{"formula": "Ba2PtCu", "sg": "R3m", "case": "(0001) surface, ending in Ba over PtCu", "xc": "r2SCAN+rVV10", "work function Φ [eV]": 2.58}
{"formula": "Pb2NbO2(SeO3)2Cl", "sg": "P21", "case": "(100) surface, ending in O over Se, from the bulk band edges", "xc": "HSE06 hybrid DFT", "electron affinity [eV]": 3.89}
{"formula": "beta-GeSe2", "sg": "P2_1/c", "case": "V(Ge) defect, site multiplicity 4, Wyckoff letter e, coordinates 0.17 0.15 0.28", "xc": "r2SCAN+rVV10 with HSE06 band edges", "remark": "further charges may be stable", "N_unpaired (q = +2)": 0.00, "N_unpaired (q = +1)": 1, "N_unpaired (q = 0)": 0.00, "N_unpaired (q = -2)": 0.00}
{"formula": "IrSn4", "sg": "P3_121", "case": "Ir and Sn on each other's sites, charge: 0", "xc": "r2SCAN meta-GGA", "formation energy of a close antisite pair [eV]": 2.89}
{"formula": "Sr2B2O5", "sg": "P21/c", "case": "(100) surface, ending in O over Sr and O, from the bulk band edges", "xc": "r2SCAN meta-GGA", "electron affinity [eV]": -0.03}
{"formula": "GaAs", "case": "V(Ga)-mediated Sn(Ga) diffusion, 2- charge state", "xc": "HSE06 hybrid DFT", "energy barrier for three-dimensional migration [eV]": 2.19, "energy of the highest saddle point for an impurity jump [eV]": 1.97}
{"formula": "anorthite (CaAl2Si2O8)", "sg": "P-1", "case": "H(i) defect, growth conditions giving the lowest defect formation energy", "xc": "r2SCAN with HSE06 band edges", "formation energy (E_F = E_g/2) [eV]": 0.95}
{"formula": "Si", "case": "Ti migration by the interstitial mechanism, diamond-cubic, charge +1, unpaired electrons: 3", "xc": "HSE06 hybrid DFT", "migration barrier in all three dimensions [eV]": 1.93}